Simulation summary

Compound & Space group & System & Method & Result \\
\hline
InGa3Sb3As & P63mc & - & r²SCAN+rVV10 & bulk modulus 56 GPa \\
orthorhombic Hf$_2$S$_3$ (hafnium sulfide) & #70 & (001) face, sites: 1 & RPA, on RPBE's structures & adsorption energy of H in the RPA -0.14 eV \\